Simulation summary

Crystal	Symmetry	System	Functional	Remark	Result
m-ZrO2	-	defect pair of scandium replacing zirconium and carbon replacing oxygen, charge +1, spin 1, on the O site with 3 Zr at a mean 2.09 Å, about C1 symmetry, nucleus: Zr with 6 O at 2.04 to 2.33 Å and 1 C at 2.46 Å, 2.46 Å from the atom with the most spin	HSE	the isotropic part lacks core polarization	anisotropic component (A∥ − A_iso)/2 of the ⁹¹Zr hyperfine tensor -5.34 MHz
clean anatase-TiO2(101) slab	-	C atom (in C8H24N4Ta; bonded to 3 H and N; C-N 1.45 Å; one of 2 alike) of the adsorbed product of the step Ta(NMe2)5 → Ta(NMe2)4* + NMe2*, adsorbate coverage of 0.86 per nm²	r2SCAN ΔSCF on r2SCAN+rVV10 geometries	its lab check passed, but had no case like this; the product may have lower forms	binding energy E_b of the carbon 1s level with respect to the vacuum level of the surface without adsorbates (calibrated to one measured line) 291.50 eV
[Cd(C2H3N3)2(H2O)4]²⁺(aq)	-	octahedral, singlet, ligand bound by 2 ring N, protonated at ring N ×2; ligand, in any protonation state: 1,2,4-triazole	ωB97M-V/SMD//B3LYP-D4 with no outer waters	-	lowest Wiberg bond order from Cd to the ligand's ring N 0.15; highest Wiberg bond order from Cd to the ligand's ring N 0.16; WBI_min(Cd–OH2) 0.09; max Wiberg BO for Cd–aqua bonds 0.10
β-Si3N4	P63/m	C on Si's site next to Ti on Si's site, net spin 1 μB at charge -1 and 0 μB at charge -2, in a metastable form at charge -2	DD-r2SCAN	it has rearranged away from the named sites; a lower electronic state was found; one vibration describes it poorly; such barriers missed their lab check, and real ones can be far lower	E_b (Marcus), electron capture, q = -1 0.00 eV; non-radiative hole-capture barrier by Marcus theory, starting from charge state -2 1.38 eV
bare Ru(0001) surface	-	band of the skeletal bend at C bonded to O and W (mixed with the skeletal bend at W bonded to four C and four Ru; the lower in wavenumber of 2 such; 2 modes per cell) at the reacting site after the step W(CO)5* → W(CO)4* + CO* (earlier: W(CO)6 dissociates at its bond to CO), computational cell 1.0 nm² in area	rev-vdW-DF2	such values missed their lab check in r2SCAN+rVV10; the product may have lower forms	mean harmonic wavenumber weighted by IR intensity 366 cm⁻¹
bare beta-Ga2O3(010)	-	reaction H2O → OH* + H* (dissociative adsorption), slab model with a 1.37 nm² lateral cell	ωB97M-V//r2SCAN+rVV10	not checked against measurements	adsorption energy before reaction, E(adsorbed) − E(separated) -1.65 eV; overall reaction energy, from the separated reactants to the product -1.79 eV; ΔE_rxn from the separated reactants to the product, at the most favourable site found -2.70 eV
MgZnO2 (Pmc21) with In on 3.12% of the Zn sites (6.6×10²⁰ cm⁻³)	-	ordered alloy, periodic array of neutral dopants, at the undoped r2SCAN lattice, no spin-orbit coupling	r²SCAN	not checked against measurements	v_doped/v_undoped (band velocity at the Fermi surface, supercell folding corrected) 0.96; Bloch character of the unfolded band at the Fermi energy 83 %; fraction of the band's weight on indium at the Fermi surface 14 %; projection of the pristine host band onto the atom the dopant replaces, at the Fermi surface 1.0 %
a shorted capacitor of wurtzite Al0.67Sc0.33N (0001) between Ti-ended TiN(111) electrodes	-	8 cation planes thick, ordered alloy with zigzag chains of the rarer cation, rock-salt TiN strained to fit the film, single domain, with Y in place of all the outermost cations at its top interface, at the top electrode	LDA on r2SCAN+rVV10 geometries	the same calculation in r2SCAN+rVV10 missed its lab check; the electrode is strained by up to 5.6%; an interface reacted; carriers spilled into the film in r2SCAN+rVV10, so barriers and fields reflect a pinned band edge, not the interface; includes any change in the interface's bonding	electron barrier change ΔΦ_n upon polarization switching (away from the electrode minus toward it) -1.51 eV
zinc-blende InP	F-43m	nickel interstitial, defect charge +1, spin magnetic moment 1 μ_B	GGA-PBEsol	its small supercell probably lowers the symmetry; from a small supercell, whose images affect the defect strongly; sensitive to a small gap between the defect's levels	minimum principal value of the onsite force-constant tensor Φ_ii of the nickel atom 2.3 eV/Å²; on-site force constant of Ni along the intermediate principal axis 4.2 eV/Å²; Ni self-force constant along the stiffest principal axis 7.4 eV/Å²
amorphous In-Ga-Zn oxide (In:Ga:Zn = 2:1:3)	-	O atom (bonded to 3 In; to 3 In and 1 Zn without the defect; 1.99 Å from the defect) at interstitial H (charge +1; as a hydroxyl; nearest metals Ga at 2.4 Å, In at 2.5 Å, Zn at 2.6 Å, Zn at 2.7 Å and In at 3.2 Å)	HSE06 on r2SCAN geometries	such values missed their lab check; a learned potential made the glass; includes a lasting rearrangement of the glass	¹⁷O quadrupole coupling constant (C_Q) 3.51 MHz
α-Al2O3	R-3c	Se on O's site, charge +1, spin 1/2, about C2 symmetry, nucleus: O with 4 Al at 1.87 to 2.01 Å, 2.68 Å from the atom with the most spin, mean of 2 alike	HSE	this charge is never the stable one	spin-up minus spin-down p occupation in the atom's PAW sphere 0.035 electrons
tetragonal N1 Ti2	P4_2/mnm	bismuth replacing nitrogen	PBEsol on r2SCAN geometries	not checked against measurements	Bi impurity formation energy, referenced to bulk Bi and N2 11.03 eV
surface reaction AlH2* + NiCl2* ⟶ AlH2Cl* + NiCl* on the Al-terminated Ni2Al3(10-11) slab	-	-	harmonic transition-state theory on RPBE//rev-vdW-DF2	-	log10 of the forward rate constant in s⁻¹ at 200 °C, per site at unit coverages 4.1; log10 of the forward rate constant in s⁻¹ at 300 °C, per site at unit coverages 5.6; log10 of the forward rate constant in s⁻¹ at 400 °C, per site at unit coverages 6.7; base-10 logarithm of the per-site reverse rate constant in s⁻¹ at 300 °C and unit coverages 4.0
α-Ti	P6_3/mmc	interstitial helium diffusion, path: the lowest for long-range travel	r²SCAN	-	E_mig 0.34 eV
amorphous In-Ga-Zn oxide (In:Ga:Zn = 2:1:1)	-	H atom (neighbours Zn at 1.85 Å (which has 4 O), Ga at 1.87 Å (4 O), In at 1.97 Å (4 O); nearest O at 2.46 and 2.58 Å) at an O vacancy holding two H (charge 0; as two H on metals; the missing O was bonded to 1 In, 2 Ga and 1 Zn; nearest metals Ga at 1.7 Å, Zn at 1.8 Å, In at 2.2 Å, Ga at 3.1 Å and In at 3.7 Å)	HSE06 on r2SCAN geometries	such values missed their lab check, which had only other elements; a learned potential made the glass	quadrupolar coupling C_Q(²H) -0.033 MHz; quadrupolar asymmetry parameter η_Q 0.66
amorphous In-Ga-Zn-O (In:Ga:Zn = 4:1:1)	-	In atom (neighbours O at 2.02, 2.04, 2.08 and 2.12 Å; nearest metal In at 3.31 Å; 2.71 Å from the defect) at an O vacancy (charge +1; the missing O was bonded to 2 In, 1 Ga and 1 Zn; nearest metals Zn at 1.9 Å, Ga at 2.0 Å, In at 2.5 Å, In at 2.7 Å and Ga at 3.2 Å)	r²SCAN	a learned potential made the glass; the structure isn't a minimum in HSE06; this form is never the stable one in HSE06	integrated s spin density within the atom's PAW sphere -0.001 electrons; on-site p spin magnetisation within the PAW radius -0.001 electrons; d-projected spin population within the atomic PAW sphere 0.000 electrons